Calculated properties

dhcp gadolinium / r²SCAN / position of the reflectivity dip 460 nm / dip reflectivity R<sub>dip</sub> 47 %
Y<sub>4</sub>Pt<sub>3</sub>Cu (Pmm2, no. 25) / r²SCAN / position of the reflectivity dip 570 nm / dip reflectivity R<sub>dip</sub> 41 %
Au6Zn5Ga (Cmmm) / r²SCAN / position of the reflectivity dip 460 nm / dip reflectivity R<sub>dip</sub> 69 %
SrMg<sub>4</sub>Ir (Pmma, no. 51) / r²SCAN / position of the reflectivity dip 490 nm / dip reflectivity R<sub>dip</sub> 50 %
Ba<sub>2</sub>PdS<sub>3</sub> (Immm, no. 71) / r²SCAN+rVV10 / position of the reflectivity dip 680 nm / dip reflectivity R<sub>dip</sub> 17 %
Tb<sub>4</sub>IrIn (F-43m, no. 216) / r²SCAN / position of the reflectivity dip 630 nm / dip reflectivity R<sub>dip</sub> 45 %
SrCaGa<sub>2</sub>Si<sub>2</sub> (P6<sub>3</sub>/mmc, no. 194) / r²SCAN / position of the reflectivity dip 410 nm / dip reflectivity R<sub>dip</sub> 39 %
Zr<sub>3</sub>C<sub>2</sub>S (P6<sub>3</sub>/mmc, no. 194) / r²SCAN / position of the reflectivity dip 410 nm / dip reflectivity R<sub>dip</sub> 30 %
La3TeS2 (P-3m1) / r²SCAN+rVV10 / position of the reflectivity dip 540 nm / dip reflectivity R<sub>dip</sub> 15 %
Ba2Mg (P4/mmm) / r²SCAN / position of the reflectivity dip 410 nm / dip reflectivity R<sub>dip</sub> 48 %
Sc<sub>4</sub>NiIr<sub>2</sub>Zn (R-3m, no. 166) / r²SCAN / position of the reflectivity dip 450 nm / dip reflectivity R<sub>dip</sub> 32 %
Ta<sub>4</sub>GaC<sub>2</sub>P (P-6m2, no. 187) / r²SCAN / position of the reflectivity dip 540 nm / dip reflectivity R<sub>dip</sub> 45 %
ScCoAl4 (Pmma) / r²SCAN / position of the reflectivity dip 470 nm / dip reflectivity R<sub>dip</sub> 51 %
SrNi<sub>2</sub>Ga<sub>5</sub> (Immm, no. 71) / r²SCAN / position of the reflectivity dip 420 nm / dip reflectivity R<sub>dip</sub> 46 %
Ti<sub>4</sub>IrZn (C2/m, no. 12) / r²SCAN / position of the reflectivity dip 400 nm / dip reflectivity R<sub>dip</sub> 47 %
SrLa<sub>2</sub>Te<sub>3</sub> (P-3m1, no. 164) / r²SCAN+rVV10 / position of the reflectivity dip 500 nm / dip reflectivity R<sub>dip</sub> 14 %
ScRhAu<sub>2</sub> (I-4m2, no. 119) / r²SCAN / position of the reflectivity dip 520 nm / dip reflectivity R<sub>dip</sub> 47 %
Hf3Zr3Sn2 (Pmmm) / r²SCAN / position of the reflectivity dip 580 nm / dip reflectivity R<sub>dip</sub> 45 %
Nb<sub>4</sub>AuC<sub>2</sub>S (P-6m2, no. 187) / r²SCAN / position of the reflectivity dip 470 nm / dip reflectivity R<sub>dip</sub> 47 %
SrGa3Al4 (P4/mmm) / r²SCAN / position of the reflectivity dip 540 nm / dip reflectivity R<sub>dip</sub> 60 %
Ag<sub>2</sub>PtBr<sub>5</sub> (Cmcm, no. 63) / r²SCAN+rVV10 / position of the reflectivity dip 420 nm / dip reflectivity R<sub>dip</sub> 17 %
Zr<sub>2</sub>AgC (R-3m, no. 166) / r²SCAN / position of the reflectivity dip 540 nm / dip reflectivity R<sub>dip</sub> 32 %
BiPtSe (P2<sub>1</sub>3, no. 198) / r²SCAN / position of the reflectivity dip 480 nm / dip reflectivity R<sub>dip</sub> 46 %
Mn2ZrAl (Fm-3m) / r²SCAN / position of the reflectivity dip 480 nm / dip reflectivity R<sub>dip</sub> 38 %
Sr<sub>6</sub>Ag<sub>5</sub>Zn (Cmmm, no. 65) / r²SCAN / position of the reflectivity dip 580 nm / dip reflectivity R<sub>dip</sub> 37 %
Tm<sub>3</sub>Pd<sub>4</sub>Ge<sub>4</sub> (Immm, no. 71) / r²SCAN / position of the reflectivity dip 480 nm / dip reflectivity R<sub>dip</sub> 43 %
La2AuAl7 (P-4m2) / r²SCAN / position of the reflectivity dip 460 nm / dip reflectivity R<sub>dip</sub> 57 %
Nd<sub>2</sub>AuP<sub>2</sub>O (C2/m, no. 12) / r²SCAN / position of the reflectivity dip 620 nm / dip reflectivity R<sub>dip</sub> 35 %
Cu<sub>3</sub>FeS<sub>8</sub> (R-3, no. 148) / r²SCAN / position of the reflectivity dip 520 nm / dip reflectivity R<sub>dip</sub> 26 %
Ba2NiCuP2 (P-6m2) / r²SCAN / position of the reflectivity dip 400 nm / dip reflectivity R<sub>dip</sub> 24 %
Ca<sub>2</sub>ZrRh<sub>3</sub> (Cmmm, no. 65) / r²SCAN / position of the reflectivity dip 420 nm / dip reflectivity R<sub>dip</sub> 37 %
TaPtSi (P-62m, no. 189) / r²SCAN / position of the reflectivity dip 550 nm / dip reflectivity R<sub>dip</sub> 45 %